Calculated properties

When vacancy-assisted Os migration in ZrC (zirconium carbide) (Fm-3m) (on Zr's site, paired with a vacancy of Zr) is calculated with optB86b-vdW on r2SCAN geometries (remark: not checked against measurements; a lower path may be missing; activation energies built on it missed their lab check), the activation energy for migration in three dimensions is 5.36 eV and the highest saddle-point energy for solute jumps, relative to the most stable solute–vacancy pair is 4.81 eV.
When Ni(iPr-dad)2 adsorbed on Ni/Si-terminated NiSi(111) precovered with 2.6 H per nm² (1.54 nm² cell, iPr-dad: 1,4-diisopropyl-1,4-diazabutadiene) is calculated with r2SCAN+rVV10//rev-vdW-DF2 (remark: the same calculation in rev-vdW-DF2 missed its lab check on clean surfaces; it binds differently on the clean surface), the E_ads − E_ads(clean surface), positive if weaker is 0.65 eV.
When gaseous Mo(CO)(PF3) (name: carbonyl(trifluorophosphine)molybdenum) is calculated with G0W0@ωB97X-D3(BJ)//ωB97X-D3(BJ) (remark: not checked against measurements; a ground state's spin is unsure), the ionization energy of occupied level 1, counted from the highest, degenerate levels grouped is 7.3 eV, the ionization energy of occupied level 2, counted from the highest, degenerate levels grouped is 7.7 eV, the ionization energy of occupied level 3, counted from the highest, degenerate levels grouped is 8.0 eV, the ionization energy of occupied level 4, counted from the highest, degenerate levels grouped is 8.2 eV, the ionization energy of occupied level 5, counted from the highest, degenerate levels grouped is 8.5 eV and the ionization energy of occupied level 6, counted from the highest, degenerate levels grouped is 12.4 eV.
When a single Co atom adsorbed on the Pt(111) surface at a biaxial tensile strain of 1.5% is calculated with r2SCAN+rVV10 (remark: this method missed its lab check on metal adatoms; the slab's magnetism may be an artefact), the adsorption energy referenced to the isolated gas-phase atom (negative if bound) is -4.222 eV.